Calculated properties

PBE0-D3(BJ)//ωB97X-D3(BJ) gives the reactant complex of the gas-phase silylation Cu(dmap)2 + SiHCl3 → Cu(SiCl3)(dmap) + Hdmap (doublet; Hdmap: 1-dimethylamino-2-propanol, dmap: 1-dimethylamino-2-propoxide) (remark: not checked against measurements) an enthalpy at 298 K relative to the separated reactants of -25.6 kJ/mol. ωB97M-V//ωB97X-D3(BJ) predicts that an intermediate of the gas-phase reaction Ru(C2H5)Cp(CO)2 + C6H5OH → Ru(OC6H5)Cp(CO)2 + C2H6 (singlet, in which the incoming O or N is bound to a CO's carbon; second reactant: a molecular model of a phenolic hydroxyl; surface modeled: an oxidised carbon mask, or a resist) (remark: not checked against measurements) has an enthalpy at 298 K relative to the separated reactants of 61.1 kJ/mol. PBE0-D3(BJ)//ωB97X-D3(BJ) gives the reactant complex of the gas-phase oxygen transfer Pt(CH3)2(CO) + N2O → PtO(CH3)2(CO) + N2 (singlet) (remark: not checked against measurements) an enthalpy at 298 K relative to the separated reactants of -23.8 kJ/mol. r2SCAN-D4//ωB97X-D3(BJ) predicts that the reactant complex of the gas-phase abstraction Al(CH3CH(CH3)O)(CH3)2 + F → Al(CH3C(CH3)O)(CH3)2 + HF (doublet) (remark: not checked against measurements) has an enthalpy at 298 K relative to the separated reactants of -368.0 kJ/mol. r2SCAN-D4//ωB97X-D3(BJ) predicts that the product complex of the gas-phase ligand exchange Cu(acac)2 + Al(CH3)3 → Cu(acac)(CH3) + Al(acac)(CH3)2 (doublet; acac: acetylacetonate) (remark: not checked against measurements) has an enthalpy at 298 K relative to the separated reactants of -141.4 kJ/mol. PW6B95-D3(BJ)//ωB97X-D3(BJ) predicts that the complex between the products Ni(CH2CHCH2)I and CH3CHCH2 of the gas-phase Ni(CH2CHCH2)2 + HI protolysis (singlet) (remark: not checked against measurements) has an enthalpy at 298 K relative to the separated reactants of -133.5 kJ/mol. PBE0-D3(BJ)//ωB97X-D3(BJ) gives the reactant complex of the gas-phase ligand exchange Ti(N(CH3)2)3Cp + Al(CH3)3 → Ti(N(CH3)2)2(CH3)Cp + Al(N(CH3)2)(CH3)2 (singlet) (remark: not checked against measurements) an enthalpy at 298 K relative to the separated reactants of -85.2 kJ/mol. ωB97M-V//ωB97X-D3(BJ) gives the reactant complex of the gas-phase protolysis Ti(CH3CH(CH3)O)4 + HCl → Ti(CH3CH(CH3)O)3Cl + CH3CH(CH3)OH (singlet) (remark: not checked against measurements) an enthalpy at 298 K relative to the separated reactants of -35.1 kJ/mol. r2SCAN-D4//ωB97X-D3(BJ) gives the reactant complex of the gas-phase reaction Ru(acac)2(CO) + C6H5OH → RuH(OC6H5)(acac)2(CO) (singlet; second reactant: a molecular model of a phenolic hydroxyl; surface modeled: an oxidised carbon mask, or a resist; acac: acetylacetonate) (remark: not checked against measurements) an enthalpy at 298 K relative to the separated reactants of -78.8 kJ/mol. PBE0-D3(BJ)//ωB97X-D3(BJ) gives the product complex of the gas-phase reaction CoCp(CO)2 + SiF(OSiH3)3 → CoF(CO)2 + Si(OSiH3)3(cyclo[CHCHCHCHCH]) (singlet; second reactant: a molecular model of a fluoride; surface modeled: silica) (remark: not checked against measurements) an enthalpy at 298 K relative to the separated reactants of 175.7 kJ/mol. r2SCAN-D4//ωB97X-D3(BJ) predicts that the product complex of the gas-phase protolysis W((CH3)3CN)2(N(CH3)2)2 + N2H4 → W((CH3)3CN)2(N(CH3)2)(NH2NH) + HN(CH3)2 (singlet) (remark: not checked against measurements) has an enthalpy at 298 K relative to the separated reactants of -37.7 kJ/mol. PBE0-D3(BJ)//ωB97X-D3(BJ) predicts that the product complex of the gas-phase reaction Al(CH3CH(CH3)O)(CH3)2 + SiCl(OSiH3)3 → Al(CH3CH(CH3)O)(CH3)Cl + Si(CH3)(OSiH3)3 (singlet; second reactant: a molecular model of a chloride; surface modeled: silica) (remark: not checked against measurements) has an enthalpy at 298 K relative to the separated reactants of -188.2 kJ/mol. ωB97M-V//ωB97X-D3(BJ) predicts that the reactant complex of the gas-phase protolysis TaBr5 + (CH3)2NNH2 → Ta(CH3N(CH3)NH)Br4 + HBr (singlet) (remark: not checked against measurements) has an enthalpy at 298 K relative to the separated reactants of -114.4 kJ/mol. PW6B95-D3(BJ)//ωB97X-D3(BJ) gives the entrance-channel complex of the gas-phase GaF3 + SiH2I2 → GaF2I + SiH2FI exchange reaction (singlet) (remark: not checked against measurements) an enthalpy at 298 K relative to the separated reactants of -62.0 kJ/mol. ωB97M-V//ωB97X-D3(BJ) gives an intermediate of the gas-phase ligand exchange Rh(acac)(cod) + AlH(CH3)2 → RhH(cod) + Al(acac)(CH3)2 (singlet, with both the old and the new bonds; acac: acetylacetonate, cod: 1,5-cyclooctadiene) (remark: not checked against measurements) an enthalpy at 298 K relative to the separated reactants of -143.3 kJ/mol. r2SCAN-D4//ωB97X-D3(BJ) predicts that the reactant complex of the protolysis reaction Nb(N(CH3)2)5 + H2O2 → Nb(N(CH3)2)4(OOH) + HN(CH3)2 in the gas phase (singlet) (remark: not checked against measurements) has an enthalpy at 298 K relative to the separated reactants of -39.2 kJ/mol. r2SCAN-D4//ωB97X-D3(BJ) gives a reaction intermediate of WOF4 + TiCl4 → WOClF3 + TiCl3F (ligand exchange, gas phase) (singlet, with both the old and the new bonds) (remark: not checked against measurements) an enthalpy at 298 K relative to the separated reactants of -25.0 kJ/mol. PW6B95-D3(BJ)//ωB97X-D3(BJ) predicts that the reactant complex of the gas-phase protolysis In(CH3)3 + (CH3)3CNH2 → In((CH3)3CNH)(CH3)2 + CH4 (singlet) (remark: not checked against measurements) has an enthalpy at 298 K relative to the separated reactants of -68.7 kJ/mol. PBE0-D3(BJ)//ωB97X-D3(BJ) predicts that the product complex of the gas-phase reaction MoH2Cp2 + Si(OH)3(Si(OH)3) → MoH(Si(OH)3)Cp2 + SiH(OH)3 (singlet; second reactant: a molecular model of an oxygen vacancy, which is an Si-Si bond; surface modeled: silica) (remark: not checked against measurements) has an enthalpy at 298 K relative to the separated reactants of -109.2 kJ/mol. ωB97M-V//ωB97X-D3(BJ) predicts that the reactant-side complex (gas-phase protolysis, HfCl2F2 + HF → HfClF3 + HCl) (singlet) (remark: not checked against measurements) has an enthalpy at 298 K relative to the separated reactants of -36.2 kJ/mol. r2SCAN-D4//ωB97X-D3(BJ) predicts that the reactant complex of the gas-phase ligand exchange ScCp2Cl + AlCl3 → ScCpCl2 + AlCpCl2 (singlet) (remark: not checked against measurements) has an enthalpy at 298 K relative to the separated reactants of -172.9 kJ/mol. PBE0-D3(BJ)//ωB97X-D3(BJ) predicts that the product complex of the gas-phase ligand exchange Cu(iPr-amd) + TiCl4 → CuCl + Ti(iPr-amd)Cl3 (singlet; iPr-amd: N,N'-diisopropylacetamidinate) (remark: not checked against measurements) has an enthalpy at 298 K relative to the separated reactants of -235.7 kJ/mol. PW6B95-D3(BJ)//ωB97X-D3(BJ) gives the reactant complex of the gas-phase reaction MoH2Cp2 + SiH(OSiH3)3 → MoH(Si(OSiH3)3)Cp2 + H2 (singlet; second reactant: a molecular model of a hydride; surface modeled: silica) (remark: not checked against measurements) an enthalpy at 298 K relative to the separated reactants of -34.6 kJ/mol. PBE0-D3(BJ)//ωB97X-D3(BJ) predicts that the product complex of the gas-phase ligand exchange Rh(acac)(cod) + AlI3 → Rh(cod)I + Al(acac)I2 (singlet; acac: acetylacetonate, cod: 1,5-cyclooctadiene) (remark: not checked against measurements) has an enthalpy at 298 K relative to the separated reactants of -232.6 kJ/mol. PBE0-D3(BJ)//ωB97X-D3(BJ) predicts that the product complex of the gas-phase protolysis Pt(CH3)3Cp + N2H4 → Pt(NH2NH)(CH3)3 + CpH (singlet) (remark: not checked against measurements) has an enthalpy at 298 K relative to the separated reactants of 64.9 kJ/mol. ωB97M-V//ωB97X-D3(BJ) gives the Ga(CH3)3···(CH3)3CNH2 reactant complex on the gas-phase protonolysis pathway to Ga((CH3)3CNH)(CH3)2 + CH4 (singlet) (remark: not checked against measurements) an enthalpy at 298 K relative to the separated reactants of -81.2 kJ/mol. r2SCAN-D4//ωB97X-D3(BJ) predicts that the product complex of the gas-phase ligand exchange Ni(acac)2 + SiH2I2 → Ni(acac)I + SiH2IOC(CH3)(CHC(CH3)(O)) (triplet; acac: acetylacetonate) (remark: not checked against measurements; a ground state's spin is unsure) has an enthalpy at 298 K relative to the separated reactants of -90.8 kJ/mol. ωB97M-V//ωB97X-D3(BJ) predicts that the reactant complex of the gas-phase reaction Ru(C2H5)Cp(CO)2 + Si(OH)(OSiH3)3 → Ru(OSi(OSiH3)3)Cp(CO)2 + C2H6 (singlet; second reactant: a molecular model of a lone silanol; surface modeled: silica) (remark: not checked against measurements) has an enthalpy at 298 K relative to the separated reactants of -28.7 kJ/mol. r2SCAN-D4//ωB97X-D3(BJ) gives an intermediate of the gas-phase ligand exchange between IrF6 and Al(N(CH3)2)3 giving Ir(N(CH3)2)F5 and Al(N(CH3)2)2F (quartet, whose only reacting bonds are the old Al-N and the new Al-F) (remark: not checked against measurements; spin-contaminated; strong spin-orbit coupling is left out) an enthalpy at 298 K relative to the separated reactants of -360.1 kJ/mol. r2SCAN-D4//ωB97X-D3(BJ) gives the reactant complex of the gas-phase reaction Hf(N(CH3)2)3Cp + HOSiH2OSiH2OH → Hf(OSiH2OSiH2OH)(N(CH3)2)2Cp + HN(CH3)2 (singlet; path: direct proton transfer from the second OH; second reactant: a molecular model of a pair of neighbouring silanols; surface modeled: silica) (remark: not checked against measurements) an enthalpy at 298 K relative to the separated reactants of -73.2 kJ/mol. PBE0-D3(BJ)//ωB97X-D3(BJ) gives the reactant-side complex (gas-phase protolysis, WOCl3F + HF → WOCl2F2 + HCl) (singlet) (remark: not checked against measurements) an enthalpy at 298 K relative to the separated reactants of -26.0 kJ/mol. PBE0-D3(BJ)//ωB97X-D3(BJ) predicts that the reactant-side complex (gas-phase protolysis, B(CH3)3 + N2H4 → B(CH3)2(NHNH2) + CH4) (singlet) (remark: not checked against measurements) has an enthalpy at 298 K relative to the separated reactants of -78.1 kJ/mol.